* Al2 Bi1 Se4 (P4/nnc): HSE06, with r2SCAN's spin-orbit correction calculated photodiode band gap 2.13 eV
* Mg1 O6 Sr2 Te1 (R3̄): r2SCAN volume per atom 12.4 A^3/atom
* Al2 O13 Si2 Sn1 Ti2 (P312), (112̄0) surface: r2SCAN VBM depth below vacuum 8.17 eV
* Cu1 Ga2 Mn4 (I4/mmm), (103) surface: r2SCAN surface formation energy 1.47 J m-2
* Ge1 O8 Pd3 (R3̄m): r2SCAN net magnetization 0.00 μB/atom
* MgZn4InAlO8 (Pm): r2SCAN shear modulus G 55 GPa, elastic modulus (E) 148 GPa
* As1 Mg1 Na3 (P4/nmm): r2SCAN theoretical density 1.92 g cm⁻³, energy relative to competing phases 40 meV atom⁻¹, atomisation energy per atom 2.00 eV per atom, DOS at the Fermi level 0.22 per eV per atom
* In1 Pt3 Sb2 Y3 (Imm2), (112) surface: r2SCAN surface formation energy 1.22 J m-2